DFT results

We ran HLE16 on Cd₄Hg₂S₄TeSe (space group P1, triclinic) (remark: doubtful) and found that its hole mass (harmonic mean over directions) is 0.430 m_e.

We ran GGA-PBEsol on CsRb₂MgCl₅ (space group Immm, orthorhombic) (remark: doubtful) and found that its hole mass (harmonic mean over directions) is 3.051 m_e.

When Sr₅MgS₆ (space group C2/m, monoclinic) is calculated with GGA-PBEsol, the hole mass (harmonic mean over directions) is 0.500 m_e, the shear modulus (Hill average) is 34.10 GPa, the Young's modulus (Hill average) is 84.86 GPa, the Poisson's ratio (Hill average) is 0.244 and the longitudinal speed of sound in a polycrystal is 5.283 km/s.

When RbMg₄As₃ (space group P4/mmm, tetragonal) is calculated with TASK, the hole mass (harmonic mean over directions) is 0.808 m_e.

When KNaZn2P2 (space group P-3m1) is calculated with SOGGA, the hole mass (harmonic mean over directions) is 0.203 m_e, the shear modulus (Hill average) is 30.92 GPa, the Young's modulus (Hill average) is 75.15 GPa, the elastic constant C11 is 142.4 GPa and the elastic constant C12 is 42.82 GPa.

When Cd₃WN₄ (space group I4̄2m, tetragonal) is calculated with HSE (remark: doubtful), the hole mass (harmonic mean over directions) is 0.870 m_e.

When ordered AlTe₀.₂₅S₀.₇₅ (space group Cm, monoclinic) is calculated with r²SCAN+D3(BJ) (remark: doubtful), the hole mass (harmonic mean over directions) is 0.626 m_e.

When Mg₂PbSnS₄ (space group P2/m, monoclinic) is calculated with TASK, the hole mass (harmonic mean over directions) is 0.355 m_e.

We ran DFT-LDA on Mg₃CdZn₂Se₆ (space group P3m1, trigonal) and found that its hole mass (harmonic mean over directions) is 0.384 m_e.

When MgCdSn2P4 (space group I-4) is calculated with r²SCAN, the hole mass (harmonic mean over directions) is 0.269 m_e, the shear modulus (Hill average) is 30.67 GPa, the Young's modulus (Hill average) is 79.40 GPa, the elastic constant C11 is 91.24 GPa and the elastic constant C12 is 50.44 GPa.

When RbKLaYO₄ (space group P2/m, monoclinic) is calculated with TASK, the hole mass (harmonic mean over directions) is 1.302 m_e.

When NaBeAs (space group P6̄m2, hexagonal) is calculated with mTASK, the hole mass (harmonic mean over directions) is 0.358 m_e.